DFT results

crystal & space group & system & method & remark & result \\
\hline
c-Si & - & substitutional Zn, net spin 1 μB at charge -1 and 0 μB at charge -2 & DD-r²SCAN & this level is far from its measurements & mass-weighted displacement ΔQ between the charge states (-1/-2) 1.35 amu^½ Å; largest displacement of an atom between the charge states (-1/-2) 0.09 Å \\
β-Si3N4 & P63/m & Os on Si's site, net spin 1 μB at charge -1 and 0 μB at charge -2, in a metastable form at charge -1 & DD-r²SCAN & one charge is never the lowest (negative U); the spin is unsure & mass-weighted displacement ΔQ between the charge states (-1/-2) 2.42 amu^½ Å; largest displacement of an atom between the charge states (-1/-2) 0.16 Å \\
N2OSi2 & Cmc2_1 & Al incorporated on the Si sublattice, net spin 1 μB at charge 0 and 0 μB at charge -1 & DD-r²SCAN & - & mass-weighted displacement ΔQ between the charge states (0/-1) 1.33 amu^½ Å; largest displacement of an atom between the charge states (0/-1) 0.12 Å \\
low quartz (O2Si) & - & As incorporated on the Si sublattice complexed with a H interstitial, net spin 1 μB at charge -1 and 0 μB at charge -2, in a metastable form at charge -2 & HISS & it has rearranged away from the named sites; one charge is never the lowest (negative U); the pair isn't bound at some charges & mass-weighted displacement ΔQ between the charge states (-1/-2) 5.15 amu^½ Å; largest displacement of an atom between the charge states (-1/-2) 0.47 Å \\
monoclinic HfO2 & P21/c & Zr on Hf's site next to a vacancy of O, on the O site with 4 Hf neighbours at a mean 2.20 Å, net spin 0 μB at charge 0 and 1 μB at charge -1 & DD-r²SCAN & - & mass-weighted displacement ΔQ between the charge states (0/-1) 2.01 amu^½ Å; largest displacement of an atom between the charge states (0/-1) 0.13 Å \\
H interstitial near the interface of SiO2 and Si0.75Ge0.25(001) strained to Si & - & 5.4 Å into the amorphous SiO2 from interface 1, bonded to 1 O at charge +1, bonded to 1 Si at charge -1 & HSE06 & one site in one model; a metastable level; its depth differs with its charge; this method missed its lab check; includes rebonding & mass-weighted displacement ΔQ between the charge states (0/-1) 5.5 amu^½ Å \\
baddeleyite (O2Zr) & - & Zr vacancy defect, net spin 1 μB at charge -1 and 0 μB at charge -2, in a metastable form at charge -1 & HISS & one charge is never the lowest (negative U) & mass-weighted displacement ΔQ between the charge states (-1/-2) 3.68 amu^½ Å; largest displacement of an atom between the charge states (-1/-2) 0.42 Å \\
4H-CSi & - & Os incorporated on the Si sublattice, on the hexagonal site of Si, net spin 0 μB at charge 0 and 1 μB at charge -1 & HSE06 & - & mass-weighted displacement ΔQ between the charge states (0/-1) 0.50 amu^½ Å; largest displacement of an atom between the charge states (0/-1) 0.05 Å \\